Calculated properties

When CuGeAsTe (001) (C2/m) is calculated with r2SCAN+rVV10 (remark: on (001), O next to Te, H to As), the energy barrier for dissociative chemisorption of H₂O(g) with the chosen functional is 1.14 eV, the energy barrier for H₂O dissociation from the molecularly adsorbed state with the chosen functional is 1.40 eV, the ETS for H₂O dissociation with this run's functional is 1.14 eV and the E_ads(dissociated H₂O, adjacent fragments, this run's functional) is 1.09 eV.